First-principles data

Formula, Space group, Functional, Result
chalcopyrite zinc germanium diphosphide, "I-42d, #122", DFT-r2SCAN, Voigt–Reuss–Hill shear modulus 55.36 GPa; Young's modulus (Voigt–Reuss–Hill average) 136.3 GPa; c11 135.6 GPa; c12 57.41 GPa; c13 59.50 GPa; c33 135.5 GPa
CaRu4Sn6, I-42m, PET-OMAD-S (machine-learned potential), Voigt–Reuss–Hill shear modulus 62.92 GPa; Young's modulus (Voigt–Reuss–Hill average) 160.8 GPa; c11 207.8 GPa; c12 61.38 GPa; c13 87.49 GPa; c33 199.5 GPa
ZrIBr, Cm, r²SCAN+D3(BJ), Voigt–Reuss–Hill shear modulus 16.07 GPa; Young's modulus (Voigt–Reuss–Hill average) 39.76 GPa; Poisson's ratio (Voigt–Reuss–Hill average) 0.237
Ca4Co3NiO4, "Fmmm, #69", MACE-MPA-0 (machine-learned potential), "Voigt–Reuss–Hill shear modulus 35.45 GPa; Young's modulus (Voigt–Reuss–Hill average) 92.58 GPa; max. Γ phonon freq. (computed cell) 633.0 cm⁻¹; E_mix (ref. CaNiO and CaCoO, both P42/mmc) -5.242 meV atom⁻¹; Poisson's ratio (Voigt–Reuss–Hill average) 0.306; longitudinal acoustic velocity (polycrystalline average) 5.611 km s⁻¹"
Rb2TeBrCl3I2, "Cm, #8", PET-MAD-S 1.6 (machine-learned potential), "Voigt–Reuss–Hill shear modulus 4.43 GPa; Young's modulus (Voigt–Reuss–Hill average) 11.54 GPa; max. Γ phonon freq. (computed cell) 250.7 cm⁻¹; E_mix (ref. Rb2TeBr4I2 and Rb2TeCl4I2, both I4/m) 1.019 meV atom⁻¹; Poisson's ratio (Voigt–Reuss–Hill average) 0.302; longitudinal acoustic velocity (polycrystalline average) 2.055 km s⁻¹"
Hg4Mg8TeS7Se4, P3m1, MACE-MPA-0 (machine-learned potential), Voigt–Reuss–Hill shear modulus 14.31 GPa; Young's modulus (Voigt–Reuss–Hill average) 38.93 GPa; c11 69.71 GPa; c12 34.95 GPa; c13 33.51 GPa; c33 74.09 GPa
YScRuAg, "P4mm, #99", PET-OMat-S (machine-learned potential), Voigt–Reuss–Hill shear modulus 34.21 GPa; Young's modulus (Voigt–Reuss–Hill average) 90.36 GPa; c11 163.6 GPa; c12 47.60 GPa; c13 63.47 GPa; c33 96.51 GPa
Sr2La3ScSn2O12, "R3, #146", MACE-MPA-0 (machine-learned potential), Voigt–Reuss–Hill shear modulus 52.99 GPa; Young's modulus (Voigt–Reuss–Hill average) 137.4 GPa; c11 217.8 GPa; c12 106.6 GPa; c13 69.77 GPa; c33 134.1 GPa
Pt4NiAu, "P4/mmm, #123", PET-OMat-S (machine-learned potential), Voigt–Reuss–Hill shear modulus 53.26 GPa; Young's modulus (Voigt–Reuss–Hill average) 147.3 GPa; c11 314.4 GPa; c12 148.9 GPa; c13 183.5 GPa; c33 238.6 GPa
BaSr3In4P4, "I4mm, #107", PET-MAD-S 1.6 (machine-learned potential), "Voigt–Reuss–Hill shear modulus 21.58 GPa; Young's modulus (Voigt–Reuss–Hill average) 54.03 GPa; max. Γ phonon freq. (computed cell) 329.4 cm⁻¹; E_mix (ref. SrInP and BaInP, both P4/nmm) 12.55 meV atom⁻¹; Poisson's ratio (Voigt–Reuss–Hill average) 0.252; longitudinal acoustic velocity (polycrystalline average) 3.804 km s⁻¹"
MgHgSe2, Pmn21, DFT-PBEsol, Voigt–Reuss–Hill shear modulus 14.44 GPa; Young's modulus (Voigt–Reuss–Hill average) 39.42 GPa; Poisson's ratio (Voigt–Reuss–Hill average) 0.364; longitudinal acoustic velocity (polycrystalline average) 3.424 km s⁻¹; v_t (polycrystal) 1.581 km s⁻¹; θ_D from elastic constants 175.7 K
Co3AgCu3, P63mc, MACE-MPA-0 (machine-learned potential), Voigt–Reuss–Hill shear modulus 54.22 GPa; Young's modulus (Voigt–Reuss–Hill average) 143.8 GPa; c11 235.7 GPa; c12 131.1 GPa; c13 70.04 GPa; c33 235.9 GPa
Ni2AuGa, "Pmma, #51", MACE-MPA-0 (machine-learned potential), Voigt–Reuss–Hill shear modulus 40.32 GPa; Young's modulus (Voigt–Reuss–Hill average) 111.0 GPa; Poisson's ratio (Voigt–Reuss–Hill average) 0.377; longitudinal acoustic velocity (polycrystalline average) 4.126 km s⁻¹; v_t (polycrystal) 1.835 km s⁻¹; θ_D from elastic constants 260.1 K
MgCd3S4, "P-43m, #215", DFT-PBEsol, "Voigt–Reuss–Hill shear modulus 17.54 GPa; Young's modulus (Voigt–Reuss–Hill average) 48.00 GPa; E_mix (ref. CdS and MgS, both F-43m) 0.464 meV atom⁻¹; Poisson's ratio (Voigt–Reuss–Hill average) 0.368; longitudinal acoustic velocity (polycrystalline average) 4.475 km s⁻¹; v_t (polycrystal) 2.043 km s⁻¹"
In6As5P, "P31m, #157", DFT-PBEsol, "Voigt–Reuss–Hill shear modulus 26.12 GPa; Young's modulus (Voigt–Reuss–Hill average) 67.97 GPa; max. Γ phonon freq. (computed cell) 304.1 cm⁻¹; E_mix (ref. InP and InAs, both P63mc) 1.795 meV atom⁻¹; Poisson's ratio (Voigt–Reuss–Hill average) 0.301; Vickers hardness (empirical model) 3.945 GPa"
AgZnInTe3, "Cm, #8", PET-OMat-S (machine-learned potential), Voigt–Reuss–Hill shear modulus 14.41 GPa; Young's modulus (Voigt–Reuss–Hill average) 38.29 GPa; Poisson's ratio (Voigt–Reuss–Hill average) 0.329; longitudinal acoustic velocity (polycrystalline average) 3.179 km s⁻¹; v_t (polycrystal) 1.605 km s⁻¹; θ_D from elastic constants 166.7 K
Zr2Pt2GeSi, R3m, DFT-HSE06, Voigt–Reuss–Hill shear modulus 73.22 GPa; Young's modulus (Voigt–Reuss–Hill average) 191.5 GPa; c11 271.3 GPa; c12 118.2 GPa; c13 107.7 GPa; c33 282.1 GPa
Hg2OS, "I-42d, #122", DFT-PBEsol, Voigt–Reuss–Hill shear modulus 9.30 GPa; Young's modulus (Voigt–Reuss–Hill average) 26.80 GPa; c11 80.61 GPa; c12 70.47 GPa; c13 73.17 GPa; c33 85.95 GPa
In3Se4, "P-43m, #215", SevenNet-l3i5 (machine-learned potential), Voigt–Reuss–Hill shear modulus 9.23 GPa; Young's modulus (Voigt–Reuss–Hill average) 23.90 GPa; c11 29.48 GPa; c12 14.35 GPa; c44 10.54 GPa; Poisson's ratio (Voigt–Reuss–Hill average) 0.295
KRb3Li4Te4, I4mm, DFT-r2SCAN, "Voigt–Reuss–Hill shear modulus 11.31 GPa; Young's modulus (Voigt–Reuss–Hill average) 28.45 GPa; E_mix (ref. RbLiTe and KLiTe, both P4/nmm) 2.179 meV atom⁻¹; Poisson's ratio (Voigt–Reuss–Hill average) 0.258; longitudinal acoustic velocity (polycrystalline average) 3.102 km s⁻¹; v_t (polycrystal) 1.772 km s⁻¹"
TaVWSi6, "Fmm2, #42", PET-OMAD-S (machine-learned potential), Voigt–Reuss–Hill shear modulus 136.8 GPa; Young's modulus (Voigt–Reuss–Hill average) 330.1 GPa; Poisson's ratio (Voigt–Reuss–Hill average) 0.206; longitudinal acoustic velocity (polycrystalline average) 6.798 km s⁻¹; v_t (polycrystal) 4.136 km s⁻¹; θ_D from elastic constants 571.6 K
MnCoNi2, I4/mmm, MEAM (force field), Voigt–Reuss–Hill shear modulus 74.04 GPa; Young's modulus (Voigt–Reuss–Hill average) 195.8 GPa; c11 245.9 GPa; c12 144.3 GPa; c13 152.7 GPa; c33 262.4 GPa
CaRh3Ge2, "P6/mmm, #191", PET-OMAD-S (machine-learned potential), Voigt–Reuss–Hill shear modulus 74.67 GPa; Young's modulus (Voigt–Reuss–Hill average) 191.2 GPa; c11 215.9 GPa; c12 73.41 GPa; c13 116.1 GPa; c33 298.9 GPa
Ti3Pt2NiSi3, "P3m1, #156", PET-OMat-S (machine-learned potential), Voigt–Reuss–Hill shear modulus 76.16 GPa; Young's modulus (Voigt–Reuss–Hill average) 196.9 GPa; c11 261.2 GPa; c12 108.0 GPa; c13 99.95 GPa; c33 284.3 GPa